First-principles data

1. Si DB with three Si nearest neighbours near the interface of Si(001)/SiO<sub>2</sub>/HfO<sub>2</sub>, 0.6 Å into the Si from interface 4, the lower (001) face of Si against SiO2, total charge 0, reaction: Si-F + H2O → Si-OH + HF: r²SCAN (remark: one path at one site in one model; not checked against measurements) forward barrier 1.33 eV, reverse barrier 1.01 eV, reaction energy (final less initial state) 0.32 eV
2. normally bonded Si-Si pair close to the interface in SiO<sub>2</sub>-on-Si(001) model 2, 1.9 Å into the Si from interface 1, total charge 0, reaction: Si-Si + H2O → Si-OH + H-Si: r²SCAN (remark: one path at one site in one model; not checked against measurements) forward barrier 1.75 eV, reverse barrier 2.20 eV, reaction energy (final less initial state) -0.46 eV
3. a Si dangling bond (backed by two Si and one Ge) near the interface of nitrided SiO2 on Si0.75Ge0.25(110) strained to Si, 0.9 Å into the Si0.75Ge0.25 from interface 2, total charge 0, reaction: Si• + H2 → Si-H + H: LC-ωPBE (remark: one path at one site in one model; the released atom ends up bonded, not free; the same calculation in HSE06 missed its lab check) forward barrier 1.30 eV, reverse barrier 1.10 eV, reaction energy (final less initial state) 0.20 eV
4. an O vacancy near the interface of amorphous SiO2 on amorphous InGaZnO4, 1.3 Å into the amorphous InGaZnO4 from interface 1, total charge 0, reaction: the O vacancy + H2 → 2 H on its cations: HISS (remark: one path at one site in one model; not checked against measurements) forward barrier 0.82 eV, reverse barrier 1.19 eV, reaction energy (final less initial state) -0.37 eV
5. O_3≡Si• defect near the interface of SiO<sub>2</sub> on the polar faces of 4H-SiC, 4.6 Å into the amorphous SiO2 from interface 1, the Si face, (0001), of 4H-SiC against SiO2, total charge 0, reaction: Si-H + NH3 → Si-NH2 + H2: HSE (remark: one path at one site in one model; an end point may not be fully relaxed; more than one step, with one saddle converged; the path dips below its start; not checked against measurements) forward barrier 1.95 eV